Computed values

| crystal | system | theory | remark | initial-state In 1s core-level binding energy shift relative to the In average in the defect-free film [eV] | initial-state contribution to the In 1s binding energy shift, referenced to the same atom with no defect present [eV] |
|---|---|---|---|---|---|
| amorphous In-Ga-Zn-O (In:Ga:Zn = 3:2:1) | In atom (bonded to 5 O; 2.68 Å from the defect) at interstitial H (charge -1; as H on metal; nearest metals In at 1.9 Å, In at 1.9 Å, Zn at 2.3 Å, In at 2.7 Å and Ga at 3.3 Å) | DFT-r2SCAN | not checked against measurements; a learned potential made the glass; usually not the lowest form at this charge; without the cell's charged background, about 0.2 eV higher per unit of positive charge; with the core hole its sign may differ | -0.17 | 0.00 |
| amorphous In-Zn-O with In:Zn = 5:1 | In atom (bonded to 5 O and 1 H; to 5 O without the defect; 2.02 Å from the defect) at an O vacancy holding one H (charge -1; as H on metal; the missing O was bonded to 3 In; nearest metals In at 1.7 Å, In at 2.0 Å, In at 2.3 Å, In at 2.9 Å and Zn at 3.4 Å) | DFT-r2SCAN | not checked against measurements; a learned potential made the glass; the structure isn't a minimum in HSE06; it may ionize in a larger cell; metals trap two of the electrons, and in HSE06 such forms are almost never as stable as charge +1; without the cell's charged background, about 0.2 eV higher per unit of positive charge; with the core hole its sign may differ | 0.49 | 0.11 |